DFT results

At the HSE06 + spin-orbit coupling level, mobile holes (h⁺) in BaAlH5 (space group Pna2_1, orthorhombic) shows a Seebeck coefficient at 900 K and a carrier concentration of 1e+18 cm⁻³ of 656 uV/K, a Seebeck coefficient at 900 K and a carrier concentration of 1e+19 cm⁻³ of 458 uV/K, a Seebeck coefficient at 900 K and a carrier concentration of 1e+20 cm⁻³ of 264 uV/K and a Seebeck coefficient at 900 K and a carrier concentration of 1e+21 cm⁻³ of 93 uV/K. According to HSE06 + spin-orbit coupling, mobile holes (h⁺) in cadmium germanium nitride (space group I-42d, tetragonal) has a Seebeck coefficient at 900 K and a carrier concentration of 1e+19 cm⁻³ of 640 uV/K and a Seebeck coefficient at 900 K and a carrier concentration of 1e+21 cm⁻³ of 247 uV/K. At the r2SCAN + spin-orbit coupling level, negative charge carriers (e⁻) in HoBi2O4Cl (space group P4/mmm, tetragonal) shows a Seebeck coefficient at 900 K and a carrier concentration of 1e+18 cm⁻³ of -493 uV/K, a Seebeck coefficient at 900 K and a carrier concentration of 1e+19 cm⁻³ of -298 uV/K and a Seebeck coefficient at 900 K and a carrier concentration of 1e+20 cm⁻³ of -126 uV/K. At the HSE06 + spin-orbit coupling level, negative charge carriers (e⁻) in Rb2SiAs2 (space group Ibam, orthorhombic) shows a Seebeck coefficient at 900 K and a carrier concentration of 1e+18 cm⁻³ of -718 uV/K, a Seebeck coefficient at 900 K and a carrier concentration of 1e+19 cm⁻³ of -520 uV/K, a Seebeck coefficient at 900 K and a carrier concentration of 1e+20 cm⁻³ of -325 uV/K and a Seebeck coefficient at 900 K and a carrier concentration of 1e+21 cm⁻³ of -149 uV/K. According to HSE06 + spin-orbit coupling, mobile holes (h⁺) in strontium hafnium oxide (space group R-3c, rhombohedral) has a Seebeck coefficient at 900 K and a carrier concentration of 1e+18 cm⁻³ of 884 uV/K, a Seebeck coefficient at 900 K and a carrier concentration of 1e+19 cm⁻³ of 686 uV/K, a Seebeck coefficient at 900 K and a carrier concentration of 1e+20 cm⁻³ of 488 uV/K and a Seebeck coefficient at 900 K and a carrier concentration of 1e+21 cm⁻³ of 291 uV/K. According to r2SCAN + spin-orbit coupling, negative charge carriers (e⁻) in CsK2PdF5 (space group P4/mbm, tetragonal) (remark: The electrons are so heavy that they may hop rather than move in bands, which the calculation assumes) has a Seebeck coefficient at 900 K and a carrier concentration of 1e+18 cm⁻³ of -810 uV/K, a Seebeck coefficient at 900 K and a carrier concentration of 1e+19 cm⁻³ of -612 uV/K, a Seebeck coefficient at 900 K and a carrier concentration of 1e+20 cm⁻³ of -412 uV/K and a Seebeck coefficient at 900 K and a carrier concentration of 1e+21 cm⁻³ of -207 uV/K. According to HSE06 + spin-orbit coupling, negative charge carriers (e⁻) in lead hydroxide bromide (space group Pnma, orthorhombic) has a Seebeck coefficient at 900 K and a carrier concentration of 1e+18 cm⁻³ of -720 uV/K, a Seebeck coefficient at 900 K and a carrier concentration of 1e+19 cm⁻³ of -522 uV/K, a Seebeck coefficient at 900 K and a carrier concentration of 1e+20 cm⁻³ of -326 uV/K and a Seebeck coefficient at 900 K and a carrier concentration of 1e+21 cm⁻³ of -142 uV/K. According to r2SCAN + spin-orbit coupling, negative charge carriers (e⁻) in Ba2CaSnSe4 (space group P2/m, monoclinic) has a Seebeck coefficient at 900 K and a carrier concentration of 1e+18 cm⁻³ of -659 uV/K, a Seebeck coefficient at 900 K and a carrier concentration of 1e+19 cm⁻³ of -461 uV/K, a Seebeck coefficient at 900 K and a carrier concentration of 1e+20 cm⁻³ of -268 uV/K and a Seebeck coefficient at 900 K and a carrier concentration of 1e+21 cm⁻³ of -109 uV/K.